DFT results

Compound, Space group, System, Method, Remark, Result
Ni2AgCu2Al5, No. 12, ε_biax = +1.2% in the (010) plane, DFT (r2SCAN), doubtful, elastic strain energy 3.017 meV atom⁻¹
Lu2Br5, No. 11, +1.5% strain applied along the [010] axis, HSE06+D3(BJ), -, elastic strain energy 1.217 meV atom⁻¹; uniaxial stress σ (positive in tension) 0.924 GPa
Bi3Se4, No. 166, +2% strain applied along the [0001] axis, GFN1-xTB (tight binding), doubtful: it relaxed to a cell whose proportions differ from the given one's by over 8%, elastic strain energy 0.871 meV atom⁻¹; uniaxial stress σ (positive in tension) 0.492 GPa
ordered Hf0.5Zr0.5Se1.75Te0.25, No. 6, +0.75% strain applied along the [100] axis, rev-vdW-DF2, -, elastic strain energy 0.383 meV atom⁻¹; uniaxial stress σ (positive in tension) 0.653 GPa
MgIn2S4, No. 186, +1% strain applied along the [1-100] axis, r²SCAN+D3(BJ), -, elastic strain energy 0.421 meV atom⁻¹; uniaxial stress σ (positive in tension) 0.577 GPa
Mg3Pd4Ga2, No. 164, ε_biax = -1.2% in the (0001) plane, r²SCAN+SOC, doubtful, elastic strain energy 3.211 meV atom⁻¹
ZrRuMnAl, No. 216, +1.6% strain applied along the [001] axis, PET-OMat-S (machine-learned potential), -, elastic strain energy 1.435 meV atom⁻¹; uniaxial stress σ (positive in tension) 1.903 GPa
LaAlF6, No. 225, -1% strain applied along the [110] axis, DFT (r2SCAN), -, elastic strain energy 0.246 meV atom⁻¹; uniaxial stress σ (positive in tension) -0.442 GPa